Calculated properties

* Pt2Mo-type MoNi2: r2SCAN lattice constant a 2.595 Å, lattice constant b 3.642 Å, lattice constant c 7.644 Å, density 9.808 g/cm³, mean distance to the nearest neighbour 2.525 Å
* Ca2PdAu (space group Fm-3m): r2SCAN phonon-limited resistivity at 300 K 12.3 μΩ cm